Simulation summary

1. TaMnCoAl in #216, electrons as charge carriers: r²SCAN+SOC (remark: The undoped crystal's own electrons and holes change the coefficient by 10 μV/K or more up to 10¹⁹ per cm³ at 600 K and up to 10²⁰ at 900 K, and the second set's often at heavier doping and lower temperature too. Those values, of which some even have their sign reversed, hang on the gap, and on giving electrons and holes the same relaxation time. HSE06 gives these bands a gap of 1.33 eV) Seebeck coefficient at 600 K (doping 1e+18 per cm³) 53 μV/K, Seebeck coefficient at 600 K (doping 1e+19 per cm³) -300 μV/K, Seebeck coefficient at 600 K (doping 1e+20 per cm³) -426 μV/K, Seebeck coefficient at 600 K (doping 1e+21 per cm³) -248 μV/K